Calculated properties

Within r²SCAN+rVV10 shifted to the HSE06 gap, trigonal PdAgRbCl<sub>6</sub> (space group P312) is found to have a RI at 589 nm of 0.94 and an α<sub>direct</sub> at λ = 589 nm of 3.8 per μm.
Within r²SCAN+U shifted to the HSE06 gap, orthorhombic Ce<sub>2</sub>Na<sub>2</sub>Cl<sub>7</sub> (space group Imm2) is found to have a RI at 589 nm of 1.51.